Formula	Symmetry	Method	Volume [Å³ per atom]
tetragonal ZrS<sub>2</sub> (zirconium disulphide)	No. 87	PBEsol	26.3